Calculated properties

r2SCAN gives RbSbTe2 [R-3m] a heat of formation of -0.6 eV/atom.
r2SCAN gives cubic Ge$_{4}$Ir$_{4}$Na$_{3}$ [I$\bar{4}$3m, no. 217] a heat of formation of -0.4 eV/atom.
r2SCAN gives ThHg3 [P63/mmc] a heat of formation of -0.3 eV/atom.
r2SCAN predicts that orthorhombic Na$_{3}$O$_{4}$Ta [Pmn2$_{1}$, no. 31] has a heat of formation of -2.5 eV/atom.
r²SCAN+D4 gives monoclinic GePS$_{2}$Se [P2$_{1}$/c, no. 14] a heat of formation of -0.2 eV/atom.
r²SCAN+rVV10 predicts that tetragonal N$_{2}$Ru$_{6}$Sc$_{7}$ [I4/mmm, no. 139] has a heat of formation of -0.8 eV/atom.
In experiments on AuCd (phase not stated), the formation enthalpy is -9.28 kcal/mol (298.15 K). LDA gives gamma2′-AuCd a heat of formation of -0.2 eV/atom.
Experiment gives BeO (α, P63mc) a formation enthalpy of -145.4 kcal/mol (298 K). r2SCAN predicts that orthorhombic BeO [Pbca, no. 61] has a heat of formation of -3.0 eV/atom.
r2SCAN gives InThSe [P4/nmm] a heat of formation of -1.2 eV/atom.
r2SCAN gives monoclinic KNaNb$_{2}$O$_{6}$ [Cm, no. 8] a heat of formation of -2.7 eV/atom.
r2SCAN predicts that trigonal F$_{6}$Li$_{2}$Pt [P$\bar{3}$1m, no. 162] has a heat of formation of -2.3 eV/atom.
r2SCAN gives cubic Na$_{2}$Nb$_{2}$O$_{12}$Si$_{3}$ [P2$_{1}$3, no. 198] a heat of formation of -2.8 eV/atom.